* LaIr4B4 in #86: r2SCAN unscreened plasma energy of free electrons 2.42 eV, sunlight absorbed by an opaque piece 51 %, daylight through a 10 nm film 23 %, mean interband ε2 from 800 to 2500 nm 23
* ZrTi6Bi6 in #191: r2SCAN absorption of a small sphere in water (400 to 700 nm) 12 μm²/μm³, absorption of a small sphere in water (700 to 1350 nm) 4.8 μm²/μm³